Computed values

orthorhombic Hf3GaN in Cmcm, (001) slab
functional: r2SCAN
surface energy γ: 2.20 J/m^2

monoclinic V36Au12C25 in C2/m
functional: r2SCAN
ρ_calc: 9.05 g/cc
signed distance to the hull of all other phases (positive above): 9 meV/atom
cohesive energy per atom: 6.00 eV/atom
density of states at the Fermi level: 0.57 per eV per atom

TlYSe2 in P-3m1
functional: HSE06+D3
average volume per atom: 27.9 Å³ per atom

MgSnS2 in Pnma
functional: HSE06+D3
net spin moment: 0.00 Bohr magnetons per atom